First-principles data

Ba4GaIr2O10 (space group Cmc21) by DFT-r2SCAN → bulk-to-shear modulus ratio 2.45, longitudinal wave speed cL 4.58 km/s, transverse elastic wave velocity vt 2.36 km/s, average elastic wave velocity vm 2.64 km/s, Debye temperature TD 320 K, κ_min 0.86 W/m-K